Calculated properties

a-Hf₀.₅Zr₀.₅O₂/a-SiO₂ stack, Hf atom (bonded to 1 H at 1.80 Å and 5 O at 2.04 to 2.27 Å; bonded to the added H; 1.0 Å into the amorphous Hf0.5Zr0.5O2 from the interface) at interstitial H (charge -1; 0.5 Å into the amorphous SiO2 from the interface) in a stack by PBEsol ΔSCF on HSE06 geometries (remark: atoms' shifts narrowly missed their lab check; one small model of the interface; includes a wider rearrangement of the stack; the frozen core made Hf's shifts 21% too large in test molecules) → EB − ⟨EB⟩ for Hf 4f (average taken inside the amorphous Hf₀.₅Zr₀.₅O₂ without the defect) -0.21 eV, Hf 4f ΔBE (initial-state part, ref. mean BE inside a-Hf₀.₅Zr₀.₅O₂ without the defect) -0.34 eV, final-state contribution to the Hf 4f core-level shift relative to the mean line inside defect-free amorphous Hf₀.₅Zr₀.₅O₂ 0.13 eV
HfO₂ on Si(110) with an interfacial SiO₂ layer, Hf atom (bonded to 6 O at 1.97 to 2.34 Å and 1 H at 2.03 Å; bonded to the added H; 1.2 Å into the amorphous HfO2 from the SiO2/HfO2 interface nearest the channel's lower face) at interstitial H (charge -1; 0.6 Å into the amorphous SiO2 from the SiO2/HfO2 interface nearest the channel's lower face) in a stack by r2SCAN ΔSCF on HSE06 geometries (remark: atoms' shifts narrowly missed their lab check; one small model of the interface; a final state kept from drawing electrons into an empty level; the frozen core made Hf's shifts 21% too large in test molecules) → EB − ⟨EB⟩ for Hf 4f (average taken inside the amorphous HfO₂ without the defect) -0.56 eV